{"compound": "Ba₂MnO₈P₂", "space_group": "#12", "system": "+1.6% biaxial strain in the (001) plane", "method": "HSE06", "remark": "doubtful", "hole mass (harmonic mean over directions) [m_e]": 1.716}
{"compound": "Cu₂O₂Pb₂S₂Zn", "space_group": "#139", "method": "HLE17", "hole mass (harmonic mean over directions) [m_e]": 0.880}
{"compound": "N₆Sb₄Se", "space_group": "#58", "method": "TASK", "hole mass (harmonic mean over directions) [m_e]": 2.144}
{"compound": "NiWO4", "space_group": "P2/c", "system": "at 2 GPa", "method": "PBEsol", "remark": "doubtful: the gap is so narrow that the bands may be inverted", "hole mass (harmonic mean over directions) [m_e]": 1.547}
{"compound": "Lu₂NiO₆Zn", "space_group": "#12", "method": "PBEsol", "hole mass (harmonic mean over directions) [m_e]": 3.056}
{"compound": "Hg₂Mg₂S₅Zn", "space_group": "#160", "method": "LMBJ", "hole mass (harmonic mean over directions) [m_e]": 0.572}
{"compound": "C₉H₃Cl₂NO₂S", "space_group": "#15", "method": "rVV10", "remark": "doubtful", "hole mass (harmonic mean over directions) [m_e]": 5.604}
{"compound": "ordered WS₁.₅Te₀.₅", "system": "2D form", "method": "PBEsol", "hole mass (harmonic mean over directions) [m_e]": 0.509}
{"compound": "PbSe₆Zn₅", "space_group": "#156", "method": "r2SCAN+D3(BJ)", "hole mass (harmonic mean over directions) [m_e]": 0.446}
{"compound": "K₃SeTaTe₃", "space_group": "#160", "system": "-0.5% uniaxial strain along [0001]", "method": "PBEsol", "hole mass (harmonic mean over directions) [m_e]": 0.644, "energy relative to the unstrained cell [meV/atom]": 0.065, "uniaxial stress, positive in tension [GPa]": -0.105}
{"compound": "Mg₂O₄SnZn", "space_group": "#10", "system": "at 8 GPa", "method": "PBEsol", "remark": "doubtful", "hole mass (harmonic mean over directions) [m_e]": 0.960}
{"compound": "ordered Si₁.₅Ge₀.₅C", "space_group": "#36", "method": "r2SCAN", "hole mass (harmonic mean over directions) [m_e]": 0.553}
{"compound": "SnTe₂Zn", "space_group": "#186", "method": "vdW-DF-cx", "remark": "doubtful: the gap is so narrow that the bands may be inverted", "hole mass (harmonic mean over directions) [m_e]": 0.262}
{"compound": "HgSe₄Te₂Zn₅", "space_group": "#157", "method": "r2SCAN", "hole mass (harmonic mean over directions) [m_e]": 0.261}
{"compound": "Mo2VReS8", "space_group": "Imm2", "system": "+1.2% biaxial strain in the (010) plane", "method": "rev-vdW-DF2", "hole mass (harmonic mean over directions) [m_e]": 0.817, "energy relative to the unstrained cell [meV/atom]": 3.967, "mean in-plane stress, positive in tension [GPa]": 3.115}
{"compound": "O₂Sr", "space_group": "#62", "system": "at 10 GPa", "method": "PBEsol+D3", "remark": "doubtful", "hole mass (harmonic mean over directions) [m_e]": 1.693}